DFT results

At the PET-OMat-S (machine-learned potential) level, HfCuIn (P63mc) shows a second-order elastic constant C44 of 69.61 GPa, a Voigt-Reuss-Hill Poisson ratio ν_VRH of 0.274, a polycrystalline P-wave velocity of 4.106 km/s, a polycrystalline shear wave velocity of 2.289 km/s and a θD from the mean sound velocity of 285.6 K. According to PET-OMat-S (machine-learned potential), CsLi₂P (cesium lithium phosphide) (R3̄m, no. 166) has a second-order elastic constant C44 of 2.12 GPa and a Voigt-Reuss-Hill Poisson ratio ν_VRH of 0.298. According to SevenNet-l3i5 (machine-learned potential), Mg4Ta2O9 (P63/m) has a second-order elastic constant C44 of 43.93 GPa, a Voigt-Reuss-Hill Poisson ratio ν_VRH of 0.287, a polycrystalline P-wave velocity of 5.837 km/s, a polycrystalline shear wave velocity of 3.189 km/s and a θD from the mean sound velocity of 469.7 K. At the PET-MAD-S 1.6 (machine-learned potential) level, Ti₂WC₂Si (P6̄m2, no. 187) shows a second-order elastic constant C44 of 157.6 GPa, a Voigt-Reuss-Hill Poisson ratio ν_VRH of 0.269, a polycrystalline P-wave velocity of 6.712 km/s, a polycrystalline shear wave velocity of 3.771 km/s and a θD from the mean sound velocity of 547.1 K. According to PBEsol, ThTl2F6 (P-62m) has a second-order elastic constant C44 of 10.47 GPa, a Voigt-Reuss-Hill Poisson ratio ν_VRH of 0.400, a polycrystalline P-wave velocity of 2.857 km/s, a polycrystalline shear wave velocity of 1.168 km/s and a θD from the mean sound velocity of 152.6 K. According to HSE12s, Zn₂Si (zinc silicide) (Fm3̄m, no. 225) has a second-order elastic constant C44 of 43.01 GPa, a Voigt-Reuss-Hill Poisson ratio ν_VRH of 0.297, a polycrystalline P-wave velocity of 4.902 km/s, a polycrystalline shear wave velocity of 2.635 km/s and a θD from the mean sound velocity of 338.3 K. At the SevenNet-0 (machine-learned potential) level, the Fe-Co-Ni compound Fe₂Co₃Ni (P4mm, no. 99) shows a second-order elastic constant C44 of 113.8 GPa, a Voigt-Reuss-Hill Poisson ratio ν_VRH of 0.313, a polycrystalline P-wave velocity of 5.924 km/s, a polycrystalline shear wave velocity of 3.091 km/s and a θD from the mean sound velocity of 461.3 K. At the PET-OMat-S (machine-learned potential) level, the Nb-Ir-Pd compound Nb₃IrPd₂ (P4/mmm, no. 123) shows a second-order elastic constant C44 of 110.9 GPa, a Voigt-Reuss-Hill Poisson ratio ν_VRH of 0.309, a polycrystalline P-wave velocity of 5.191 km/s, a polycrystalline shear wave velocity of 2.730 km/s and a θD from the mean sound velocity of 357.7 K. According to PET-OMat-S (machine-learned potential), Ti5Co (P4/mmm) has a second-order elastic constant C44 of 58.95 GPa, a Voigt-Reuss-Hill Poisson ratio ν_VRH of 0.329, a polycrystalline P-wave velocity of 5.805 km/s, a polycrystalline shear wave velocity of 2.930 km/s and a θD from the mean sound velocity of 389.6 K. According to PBEsol, the W-Cu-Pt compound W₂CuPt (P4/mmm, no. 123) has a second-order elastic constant C44 of 148.7 GPa, a ħω_p (directional average) of 6.356 eV, a ħω_p,ab of 6.621 eV, a bare c-axis plasma frequency ωp,c of 5.790 eV, a direction-averaged ρλ of 7.081 10⁻¹⁶ Ω m² and a basal-plane ρλ of 6.449 10⁻¹⁶ Ω m². According to SevenNet-0 (machine-learned potential), TiCrSi₃C₅ (P3m1, no. 156) has a second-order elastic constant C44 of 45.34 GPa, a Voigt-Reuss-Hill Poisson ratio ν_VRH of 0.343, a polycrystalline P-wave velocity of 8.395 km/s, a polycrystalline shear wave velocity of 4.105 km/s and a θD from the mean sound velocity of 620.7 K. According to MACE-MPA-0 (machine-learned potential), Zr₃C₂N (P3̄m1, no. 164) has a second-order elastic constant C44 of 188.6 GPa, a Voigt-Reuss-Hill Poisson ratio ν_VRH of 0.219, a polycrystalline P-wave velocity of 8.693 km/s, a polycrystalline shear wave velocity of 5.213 km/s and a θD from the mean sound velocity of 733.4 K.